Simulation summary

formula & system & method & remark & desorption energy of the etch product [eV] \\
\hline
Co(0001) with an adatom & reaction Co(hfac)* → Co(hfac)(g) at the added Co atom (originally bonded to 3 Co), 1.31 nm² cell & RPBE//r2SCAN+rVV10 & not checked against measurements; a state may be metastable & 0.79 \\
fluorinated In2O3(111) surface of the bixbyite phase at a F coverage of 3.4 nm⁻² & reaction In(NMe3)* + 3 F* → In vacancy + InF3(NMe3)(g) at a top In atom (originally bonded to 3 O and 3 F), 1.78 nm² surface cell & r2SCAN+rVV10 & not checked against measurements; a state may be metastable & 5.70 \\
GaF3(01-12) + 1 GaF3 unit & reaction GaBr3* → GaBr3(g) at the added Ga atom (originally bonded to 6 F), 2.01 nm² surface cell & ωB97M-V//r2SCAN+rVV10 & not checked against measurements & 2.17 \\
fluorinated alpha-Al2O3(0001), 15.3 F/nm² & reaction Al(SCH3)3* → Al vacancy + Al(SCH3)3(g) at a top Al atom (originally bonded to 3 O and 3 F), 1.37 nm² surface cell & r2SCAN+rVV10 & not checked against measurements & 1.40 \\
ZnF2(110) & reaction Zn(tfac)* + F* → Zn vacancy + ZnF(tfac)(g) (tfac = trifluoroacetylacetonate) at a top Zn atom (originally bonded to 5 F), 1.65 nm² cell & RPBE//r2SCAN+rVV10 & not checked against measurements & 1.08 \\
(111)-oriented bixbyite Y2O3 with a clean surface & reaction YCl3(PEt3)* + 3 H* (on O) → Y vacancy holding 3 H + YCl3(PEt3)(g) at a top Y atom (originally bonded to 5 O), 1.94 nm² surface cell & ωB97M-V//r2SCAN+rVV10 & not checked against measurements; a state may be metastable & 7.19 \\
HfF4 surface with (100) orientation & reaction Hf(CH3COO)4* → Hf vacancy + Hf(CH3COO)4(g) at a top Hf atom (originally bonded to 6 F), 1.52 nm² surface cell & r2SCAN+rVV10 & not checked against measurements; a state may be metastable & 4.73 \\
MnCl2 surface with (10-14) orientation & reaction MnI* + Cl* → Mn vacancy + MnClI(g) at a top Mn atom (originally bonded to 5 Cl), 1.58 nm² surface cell & ωB97M-V//r2SCAN+rVV10 & not checked against measurements & 3.05 \\
CuCl2(001) & reaction Cu(SMe2)2* + 2 Cl* → Cu vacancy + CuCl2(SMe2)2(g) at a top Cu atom (originally bonded to 4 Cl), 1.67 nm² cell & HSE06-D3(BJ)//r2SCAN+rVV10 & not checked against measurements; a lower magnetic state may exist; a state may be metastable; its electronic state is in doubt & 2.20 \\
F-covered monoclinic HfO2(-111), 18.3 F atoms/nm² & reaction HfCl* + 3 F* → Hf vacancy + HfF3Cl(g) at a top Hf atom (originally bonded to 6 F; already out on the surface, 6.3 Å from its lattice site), on a reconstructed surface, cell area 1.31 nm² & r2SCAN+rVV10 & not checked against measurements; the surface has many rebuilt forms, and lower ones may exist; the surface is metastable, as it has a lower form & 2.56 \\
CdF2 surface with (111) orientation & reaction Cd(CO)* + 2 F* → Cd vacancy + CdF2(CO)(g) at a top Cd atom (originally bonded to 7 F), 1.50 nm² surface cell & ωB97M-V//r2SCAN+rVV10 & not checked against measurements & 4.84 \\
α-AlF3(01-12) at its sixfold site & reaction AlCl* + 2 F* → Al vacancy + AlF2Cl(g) at a top Al atom (originally bonded to 6 F), 1.92 nm² cell & RPBE//r2SCAN+rVV10 & not checked against measurements & 3.10 \\